Calculated properties

Si2ON2 (space group Cmc21), As on O's site, with the pure elements as reservoirs / HSE06 (remark: not checked against measurements) / formation energy with Fermi level at valence band top (charge -1) 10.50 eV
SiCl2CH3 adsorbed on Sc/Si-terminated ScSi(010) (axes c < a < b) / r2SCAN+rVV10//rev-vdW-DF2 (remark: the same calculation in rev-vdW-DF2 missed its lab check; the program warned about an electronic state; some starts fell apart, so it may be short-lived) / formation energy (against CH4(g), SiH4(g), HCl(g) and H2(g)) -3.48 eV
gas-phase reaction SeH(NHtBu) → SeH(NH2) + Me2C=CH2 / CCSD(T)//PBE0-D3(BJ) (remark: not checked against measurements) / reaction enthalpy at 298 K 76.6 kJ/mol
TiCl4 adsorbed on Ge(111), with one H on each top Ge atom, coverage 0.80 per nm², intact / r2SCAN+rVV10 (remark: the gap nearly closes, so it's sensitive to the cell and method) / deformation energy of the surface 0.00 eV / deformation energy of the adsorbate 0.02 eV / interaction energy of the deformed adsorbate and surface -0.33 eV / nonlocal dispersion term of the adsorption energy -0.26 eV / zero-point energy change on adsorption 0.01 eV / highest harmonic wavenumber of the adsorbate 493 cm-1
scission of surface-bound Rh(CH<sub>2</sub>CHCH)(CO)<sub>2</sub> into surface-bound Rh(CO)<sub>2</sub> and CH<sub>2</sub>CHCH on Rh(111) predosed with O to 9.9 atoms/nm², periodic surface cell of 1.01 square nanometres / r2SCAN+rVV10//rev-vdW-DF2 (remark: the same calculation in rev-vdW-DF2 missed its lab check on clean surfaces' barriers; the layer rearranges into a higher form than its reference, and a lower one may exist; the search may have missed a lower arrangement of the layer; the slab's lower magnetic state isn't used; it binds differently on the clean surface; the clean surface's value is doubtful) / energy of the transition state less that on the clean surface, both relative to the gas 3.47 eV
Hf<sub>0.25</sub>Zr<sub>0.75</sub>O<sub>2</sub> (polar orthorhombic Pca2₁) doped with Y on 12.5% of the cation sublattice and charge-balanced by vacancies on 3.12% of O sites, 0 GPa, Zr<sub>21</sub>Hf<sub>7</sub>Y<sub>4</sub>O<sub>62</sub> quasirandom supercell, single configuration, single domain, 1-axis on the long axis, 3-axis on the polarization vector as defined from cubic fluorite / r2SCAN (remark: not checked against measurements; a more distorted form of the stress-free polar phase is lower) / piezoelectric constant d33 -1.4 pm/V / piezoelectric constant d31 0.9 pm/V / piezoelectric constant d32 -2.6 pm/V / piezoelectric constant d15 2.4 pm/V / piezoelectric constant d24 12.3 pm/V / piezoelectric constant d33,f of a clamped film (along c) -2.01 pm/V
(101) surface of α-cristobalite SiO<sub>2</sub> with 4.9 Q³ silanols/nm², band of the antisymmetric Si-O stretch of O bonded to two Si (one mode per cell) at the reacting site after the step O-H* + SiMe3Cl → O-SiMe2Cl* + CH4, slab model with a cell area of 1.6 nm² / r2SCAN+rVV10 (remark: the product may have lower forms) / mean length of the stretching bonds 1.621 Å / Cartesian force constant between the bond's two atoms (along the bond) 26.1 eV/Å²
the gas-phase ion-pair formation e⁻ + SiHCl2I → SiHCl2⁺ + I⁻ + e⁻ / PBE0-D3(BJ)//ωB97X-D3(BJ) (remark: not checked against measurements) / thermochemical threshold energy at 0 K 8.03 eV
bare Ru(0001), reaction Hf(NEtMe)4 → Hf(NEtMe)3* + NEtMe* (Hf(NEtMe)4 = tetrakis(ethylmethylamido)hafnium) at a full inhibitor layer of butylphosphonic acid (bound by BuPO3H2 → PC4H10O3* + ½ H2; 5.7 per nm²), less one molecule per cell,, 1.57 nm² cell, gas at 10 Pa / transition-state theory on r2SCAN+rVV10 (remark: not checked against measurements; a surface atom is drawn up, over an unknown barrier; from a constrained structure, not a true saddle; the final products' energy is unknown; the reference layer relaxed to a lower form; with estimated vibrations) / log10 of the net rate per site in s⁻¹, ignoring competing reactions (150 °C) -78.3 / log10 of the net rate per site in s⁻¹, ignoring competing reactions (250 °C) -64.7 / log10 of the net rate per site in s⁻¹, ignoring competing reactions (350 °C) -55.4
gas-phase ion-pair formation e⁻ + InH2(hmds) → InH(hmds)⁺ + H⁻ + e⁻, hmds: bis(trimethylsilyl)amido / B2GP-PLYP-D3(BJ)//ωB97X-D3(BJ) (remark: not checked against measurements) / thermochemical threshold energy at 0 K 8.23 eV
the reaction Mo(C6H6)2* → Mo(cyclo[CCHCHCHCHCH])(C6H6)* + H* on Mo(110) precovered with 9.1 NH per nm², 1.75 nm² cell / rev-vdW-DF2 (remark: this method missed its lab check on clean surfaces' barriers; the layer rearranges into a higher form than its reference, and a lower one may exist; the barrier may be too high, as the path starts above the reactants' lowest state) / activation barrier from the adsorbed reactant 0.72 eV
CH<sub>2</sub>N(a) → CH<sub>2</sub>(a) + N(a) on the Ir(111) facet / RPBE//rev-vdW-DF2 / activation barrier from the adsorbed reactant 1.56 eV
atomic Si adsorbed on Si-terminated CoSi2(111) precovered with 16.1 Si per nm², periodic surface cell of 1.49 square nanometres / r2SCAN+rVV10//rev-vdW-DF2 (remark: the same calculation in rev-vdW-DF2 missed its lab check on clean surfaces; the clean surface's cell may differ in width) / change in adsorption energy from the clean surface (positive if weaker) 0.51 eV
Si(111), with one Cl on each top Si atom, after replacing 2.6 Cl per nm² by F, 1.15 nm² cell / r2SCAN+rVV10 / mean Bader charge before the modification (surface Si bonded to 1 F of the added atoms) 0.71 e / mean Bader charge after the modification (surface Si bonded to 1 F of the added atoms) 0.89 e / mean length of the intact back bonds to Si before the modification (surface Si bonded to 1 F of the added atoms) 2.349 Å / mean length of the intact back bonds to Si after the modification (surface Si bonded to 1 F of the added atoms) 2.349 Å
MoO<sub>2</sub>Br* → MoO<sub>2</sub>* + Br* on the Si-terminated (10-11) surface of hexagonal MoSi<sub>2</sub> / r2SCAN+rVV10//rev-vdW-DF2 (remark: this method puts whole depositions too far uphill; the surface itself rearranges) / reaction energy (each species adsorbed separately) -0.08 eV
freestanding (101)-oriented tetragonal HfO<sub>2</sub> (P42/nmc) thin film with a thickness of 3 cation layers, H<sub>2</sub>O adsorbed on both surfaces at 4 per 45 Å² each, indexed to lattice parameters 3.6, 3.6 and 5.2 Å / one-shot HSE06 on r2SCAN+rVV10 orbitals and geometries (remark: not checked against measurements) / energy of the crystal that it was cut from relative to the bulk monoclinic (P21/c) phase 155.5 meV per cation
gaseous MoO(NH2)2, name: diamidooxomolybdenum / binary-encounter-Bethe (BEB) theory on Hartree-Fock orbitals with an ωB97M-V threshold (remark: not checked against measurements; Hartree-Fock's electronic state may differ from DFT's; a ground state's spin is unsure) / peak total electron-impact ionization cross section 11.4 Å² / electron energy at the peak of the ionization cross section 80 eV
a free-standing (100) film of 6 cation layers cut from rutile (P42/mnm) TiO2, in-plane lattice relaxed, with areas as cut, bare / r2SCAN+rVV10 (remark: not checked against measurements; the k-mesh can miss a band edge) / ionisation energy (mean of both faces) 7.99 eV / electron affinity (mean of both faces) 5.39 eV / calculated band gap (counting any surface states) 2.59 eV
beta-Ga2O3 (space group C2/m), Ge on Ga's site next to a vacancy of Ga, charge -2, on the Ga site with 4 O at 1.84 to 1.87 Å / r2SCAN (remark: such values missed their lab check) / initial-state O 1s binding-energy shift from the perfect crystal (mean over 4 atoms 1.9 Å from the defect's centre, the lower in value of 2 sorts there) -0.92 eV / initial-state O 1s binding-energy shift from the perfect crystal (mean over 2 atoms 1.9 Å from the defect's centre, the higher in value of 2 sorts there) -0.85 eV / initial-state O 1s binding-energy shift from the perfect crystal (mean over 2 atoms 3.8 Å from the defect's centre) -2.02 eV
gaseous CoCl2(NH2)⁻, quartet, anion of: amidodichlorocobalt / ωB97X-D3(BJ) / zero-point energy 0.701 eV / lowest harmonic wavenumber 69 cm-1 / highest harmonic wavenumber 3661 cm-1
missing oxygen atom in an amorphous InGaZnO<sub>4</sub> network quenched at 270 K/ps, averaged over O sites with 3 In + 1 Ga neighbours / r2SCAN (remark: a learned potential made the glass; not checked against measurements) / energy relative to the average O site (charge +2) 0.15 eV
InGaZnO<sub>4</sub>:Nb (R3m, 11.1% substitution on the Zn site, [Nb] = 1.4×10²¹ cm⁻³), crystalline, Ga and Zn in distinct layers, ordered neutral dopants, lattice constants fixed at pristine r2SCAN values, SOC neglected / LAK on r2SCAN geometries (remark: the same calculation in HSE06 missed its lab check; the mass is rough, as the band is strongly mixed) / optical effective mass of the electrons 0.510 m_e / unscreened plasma energy 1.92 eV
gaseous TaF5(C2H4), name: (ethylene)pentafluorotantalum / r2SCAN-D4//ωB97X-D3(BJ) (remark: not checked against measurements; DFT may falsely share the charge between the ion's pieces) / adiabatic ionization energy (the cation is in loosely held pieces) 9.98 eV
gas-phase reaction Sn(iPr)Cl3 → SnHCl3 + propene / transition-state theory on ωB97M(2)//PBE0-D3(BJ) (remark: not checked against measurements) / log10 of the high-pressure rate constant in s⁻¹ (200 °C) -22.5 / log10 of the high-pressure rate constant in s⁻¹ (300 °C) -16.2 / log10 of the high-pressure rate constant in s⁻¹ (400 °C) -11.8
(La, Al) co-substituted perovskite CaTiO<sub>3</sub> (3 La on Ca sites and 3 Al on Ti sites per 8 formula units), SG P1, 1 SQS cell, unstressed, pc axes a ≤ b ≤ c / r2SCAN+rVV10 (remark: not checked against measurements; the perovskite cell's tilts and polarity may come from its cation order) / mean bond angle at the anions that join octahedra 160.6 degrees / largest deviation of a cell angle from 90° 0.1 degrees
atomic F adsorbed on fluorinated rutile SnO2(110), with 4.7 terminal F and 4.7 bridging F per nm², coverage of 0.78 nm⁻² / ωB97M-V//r2SCAN+rVV10 (remark: not checked against measurements; depends on the slab's thickness) / adsorption energy (negative if bound) -0.11 eV / adsorption energy (against half a free F2 molecule) 0.70 eV
SiHCl<sub>3</sub>* → SiHCl<sub>2</sub>* + Cl* on the Si-terminated Mo<sub>5</sub>Si<sub>3</sub>(110) surface / RPBE//rev-vdW-DF2 (remark: not checked against measurements) / reaction energy (each species adsorbed separately) -1.60 eV
MgO (space group Fm-3m), Pt on Mg's site, neutral, 2 unpaired electrons, 1e20 defects/cm³ / PBEsol (partly with r2SCAN force constants) + T-matrix and Boltzmann transport (remark: the same calculation in r2SCAN missed its lab check; leaves out scattering by the defect's spin or reorientation) / mean phonon-defect scattering rate from the force-constant change alone (2 THz) 0.23 ns⁻¹ / mean phonon-defect scattering rate from the force-constant change alone (3 THz) 1.2 ns⁻¹ / mean phonon-defect scattering rate from the force-constant change alone (4 THz) 4.1 ns⁻¹ / mean phonon-defect scattering rate from the force-constant change alone (6 THz) 21 ns⁻¹ / mean phonon-defect scattering rate from the force-constant change alone (8 THz) 70 ns⁻¹ / mean phonon-defect scattering rate from the force-constant change alone (12 THz) 120 ns⁻¹
C_Se defect in a free-standing 2H-MoSe<sub>2</sub> monolayer / rev-vdW-DF2 (remark: not checked against measurements) / formation energy when neutral (from graphite and solid Se) 3.10 eV
acid hydrolysis of the Si-O bond in Si(OH)<sub>3</sub>-OH by aqueous H<sub>3</sub>O⁺, associative pathway, 3 additional explicit waters, etchant concentration 1 mol/L / ωB97M-V/SMD//B3LYP-D4 (remark: this method missed its lab check; probably too high, as the hydronium must stay beside the bond) / Gibbs energy of the reactant complex relative to the separated reactants (25 °C) 31.2 kJ/mol / Gibbs energy of the first transition state relative to the separated reactants (Si-O forms and H transfer, 25 °C) 67.1 kJ/mol / Gibbs energy of the intermediate relative to the separated reactants (adduct, 25 °C) 63.7 kJ/mol / Gibbs energy of the second transition state relative to the separated reactants (Si-O breaks and H transfer, 25 °C) 66.4 kJ/mol / Gibbs energy of the product complex relative to the separated reactants (25 °C) 29.5 kJ/mol
bare NiSi(010), in the setting Pnma, whose b is the shortest axis, surface Si atom (bonded to 4 Ni and Si, and to Cl and Zr of the adsorbate; level with the adsorbate-free surface's top heavy atom) beside intact adsorbed ZrCl4, coverage 0.89 per nm² / PBEsol ΔSCF on r2SCAN+rVV10 geometries (remark: its lab check passed, but had no case like this; the thin slab distorts; the surface is metastable, as it has a lower form; a bond of the surface opens) / core-level Si 2p3/2 binding energy (from the Fermi level, calibrated to one measured line) 100.07 eV / core-level Si 2p3/2 binding-energy shift (relative to the substrate's own line) 0.31 eV
one N atom replacing one O atom in amorphous In-Ga-Zn oxide (In:Ga:Zn atomic ratio 3:1:1), at the oxygen site bound to zinc at 1.91 and 1.94 Å and to indium at 2.10 Å before defect formation / HSE06 (remark: a learned potential made the glass; not checked against measurements, and a related check on crystals missed; a single hole may be bound too weakly; one site in one model; may include the glass's own relaxation; includes a lasting rearrangement of the glass) / effective correlation energy U 0.99 eV